First-principles data

formula, space group, system, functional, remark, ΔE_sub [eV]
Ga₅InPAs₅, #6, "cadmium substitutional on gallium (CdGa) (site 4 of 5), substitution level 1/10", r²SCAN, -, 1.23
Zr₃Y₂La₂O₁₂, #148, "lutetium substitutional on lanthanum (LuLa), substitution level 1/4", r2SCAN+SOC, doubtful: it includes the strain energy of another functional's geometry, 0.11
PtCa₂Ge₃, #191, "sodium substitutional on calcium (NaCa) (next to 8 Ge and 4 Pt), substitution level 1/8", r²SCAN, doubtful, 1.65
orthorhombic MgSiN2, Pna21, "Rh substituting for Mg, 1 in 8", HSE, -, 4.40